First-principles data

formula  system  method  remark  ΔE$_{rxn}$ (to separated products) [eV]  reaction energy (to the adsorbed products, before desorption) [eV]  energy required to desorb the gaseous product [eV]
otherwise H-terminated Si(110)  reaction SiCl3* + H* → SiCl2* + HCl(g) (elimination from an adsorbed fragment; the group's Cl leaves with the other site's H, and its Si atom bonds to that site) at two bonded surface atoms (Ge-SiCl3 and Ge-H), 1.25 nm² surface cell  HSE06-D3(BJ)//r2SCAN+rVV10 with a CCSD(T) cluster correction  not checked against measurements  2.41  2.25  0.16